r2SCAN+rVV10 gives the reaction PH3(g) → PH2* + H* (dissociative adsorption; PH2 goes to the In atom and H to the As atom) at two bonded surface atoms (bare In and bare As) on clean InAs(110) (1.57 nm² cell) a bond distance of the new P-In bond in the product state of 2.53 Å and a bond distance of the new H-As bond in the product state of 1.51 Å.